Calculated properties

Calculations on a Ga atom (bonded to 4 O at 1.82 to 1.87 Å) (the highest in coupling of 3 such) in underdense amorphous InGaZnO₄ of density 5.24 g/cm³ (pristine, quenched model 4) with HSE06 on r2SCAN geometries (remark: such values missed their lab check; a learned potential made the glass) yield a quadrupole coupling C_Q of ⁷¹Ga of 26.5 MHz.